The (100) surface of TaW5 [P2/m] (5.5 Å film) was studied in EAM (force field), where its specific surface energy equals 3.17 J/m².
Within DFT (PBE), the (001) surface of NaTmO2 [I41/amd] (5.1 Å film) is found to have a specific surface energy of 0.68 J/m².